According to PBE0@PBE, rock-salt rubidium fluoride has a theoretical widest band gap in the vicinity of the Fermi level of 8.562 eV and a theoretical HOMO-LUMO energy gap ΔEHL of 8.562 eV. Experimentally, RbF (Fm-3m) has a band gap of 10.3 eV (rock salt, mostly low-temperature values).